Ta2OsSi (I-4), no spin by r²SCAN -> energy of formation -0.50 eV/atom
InFeO3 (R3m) by r2SCAN+U -> gain of a spin spiral over the lowest collinear order 12.9 meV per magnetic atom, twist of the spin spiral 358 ° per nm, period of the spin spiral 10 Å, angle from collinear of the spiral's nearest spins that turn 61 °
Mg2Y2BaC3 (P4/mmm) by r²SCAN (remark: the magnetic order is undecided) -> largest atomic moment 0.21 μB, magnetisation 0.01 T, size of the spin polarisation at Fermi level 1 %, lead of parallel spins over the best other order 0.0 meV per magnetic atom
IrCr (P-6m2) by r²SCAN -> largest atomic moment 2.74 μB, magnetisation 0.00 T, size of the spin polarisation at Fermi level 0.00 %, lead of parallel spins over the best other order -302 meV per magnetic atom
Sn3S4 (C2/m) by r2SCAN+rVV10 -> density 4.75 g/cm³, energy above competing phases 90 meV/atom, cohesive energy 3.68 eV/atom
CrTi4C5 (I4/m) by r²SCAN -> shear modulus 178 GPa, Young's modulus 434 GPa
Ti5Fe2C5Sb (P4/mmm) by GGA-PBEsol -> bulk modulus 226 GPa
YPaOs (Pnma) by r²SCAN -> shear modulus 51 GPa, Young's modulus 132 GPa
Fe3Si(2 1 1) slab (Pm-3n) by r²SCAN -> surface energy 2.08 J/m2
MgNiZrO4 (P2/c) by r2SCAN+U (remark: the magnetic order is undecided) -> largest atomic moment 1.69 μB, magnetisation 0.19 T, lead of parallel spins over the best other order -45 meV per magnetic atom
Ge2WO7 (P21/c) by r2SCAN+rVV10 -> theoretical least direct gap 3.14 eV
Sn3VO5 (P21/c) by r2SCAN+U+rVV10 -> volume 15.5 Å³/atom
NiBiO2F (Cm) by HSE06+D3 -> theoretical least direct gap 3.68 eV, density 8.30 g/cm³, energy above competing phases 89 meV/atom
hcp Ru (P63/mmc) by r²SCAN -> density 12.44 g/cm³, energy above competing phases 1 meV/atom, cohesive energy 6.30 eV/atom, states at Fermi level 0.77 per eV per atom; vs expt.: density 12.4 g/cm³ (hcp, 293 K), cohesive energy 6.74 eV per atom (0 K)
GaAg3I6 (C2) by r²SCAN -> density 4.99 g/cm³, energy above competing phases 21 meV/atom, cohesive energy 2.31 eV/atom
FeLi3N2 (Cmce) by r²SCAN -> volume 9.1 Å³/atom